DFT results

We ran r²SCAN on TaSi [C2/m] and found that its enthalpy of formation is -0.45 eV per atom.

We ran r²SCAN on WMo₂N₆ [P1̄, #2] and found that its enthalpy of formation is -0.36 eV per atom.

When CoMo₂S₄ [C2/m, #12] is calculated with r²SCAN, the enthalpy of formation is -0.74 eV per atom.

When SrP₂Se₆ [C2/m, #12] is calculated with r²SCAN, the enthalpy of formation is -0.54 eV per atom.

When AlGe5 [P63/mmc] is calculated with r²SCAN, the enthalpy of formation is 0.27 eV per atom.

When NiInC [I4/mmm, #139] is calculated with r²SCAN, the enthalpy of formation is 0.27 eV per atom.

When ScC₃Bi₄ [P4/mmm, #123] is calculated with r2SCAN+rVV10, the enthalpy of formation is 0.58 eV per atom.

We ran r²SCAN on Zr₂RuO₆ [Pbcn, #60] and found that its enthalpy of formation is -2.77 eV per atom.

When NiHf₂GeTe₅ [Pm, #6] is calculated with r2SCAN+rVV10, the enthalpy of formation is -0.67 eV per atom.

When MgMoO3 [Cc] is calculated with r2SCAN+U, the enthalpy of formation is -2.39 eV per atom.

When Ca₂Pd₂O₅ [P2₁/m, #11] is calculated with r²SCAN, the enthalpy of formation is -1.74 eV per atom.

When NiTi₂V₂N₃ [Pmmn, #59] is calculated with r²SCAN, the enthalpy of formation is -1.30 eV per atom.

We ran r2SCAN+rVV10 on Mg₂Si₃Te₆S₂ [C2, #5] and found that its enthalpy of formation is -0.47 eV per atom.

We ran r2SCAN+U+rVV10 on MnGa₂Cl₈ [Pc, #7] and found that its enthalpy of formation is -1.40 eV per atom.

When AgCuSF₆ [P1, #1] is calculated with r2SCAN+rVV10, the enthalpy of formation is -1.61 eV per atom.

We ran r²SCAN on MnCo₃Ga₁₂ [Amm2, #38] and found that its enthalpy of formation is -0.17 eV per atom.

We ran r2SCAN+U on Fe₂Ti₂O₇ [Cc, #9] and found that its enthalpy of formation is -2.51 eV per atom.

We ran r²SCAN on TiPd5Se [P4/mmm] and found that its enthalpy of formation is -0.46 eV per atom.

When AuGaZrO4 [P-1] is calculated with r²SCAN, the enthalpy of formation is -2.23 eV per atom.

When La₂YS₅ [P1̄, #2] (no spin) is calculated with r2SCAN+rVV10, the enthalpy of formation is -2.35 eV per atom.

When Ta₃Ni₂Ga [C2/m, #12] is calculated with r²SCAN, the enthalpy of formation is -0.32 eV per atom.

When ZrW₂O₇ [P2₁, #4] is calculated with r2SCAN+rVV10, the enthalpy of formation is -2.68 eV per atom.

We ran r²SCAN on InIrO [P3̄, #147] and found that its enthalpy of formation is -0.89 eV per atom.

We ran r2SCAN+U on Li7Mn9Rh7O32 [Cm] and found that its enthalpy of formation is -1.75 eV per atom.